r2SCAN meta-GGA predicts that LuMn₂Ge₂ (space group I4/mmm, #139) has a V/N of 17.4 Å³ per atom.
HSEsol predicts that BaLa₂Se₄ (space group C2/m, #12) has a V/N of 36.0 Å³ per atom.
r2SCAN+rVV10 predicts that ZnTaO₃F (space group P1̄, #2) has a V/N of 11.5 Å³ per atom.
r2SCAN meta-GGA predicts that MnCo₃ (space group R3̄m, #166) has a V/N of 11.6 Å³ per atom.
r2SCAN meta-GGA gives Ba₄InNbO₈ (space group I4₁/amd, #141) a V/N of 16.6 Å³ per atom.
DFT (PBE) predicts that HfCuIn (space group F4̄3m, #216) has a V/N of 20.0 Å³ per atom.
DFT (PBE) gives TaMnSi (space group Pnma, #62) a V/N of 14.0 Å³ per atom.
r2SCAN+rVV10 predicts that Pd₂SeS₃ (space group Cc, #9) has a V/N of 20.4 Å³ per atom.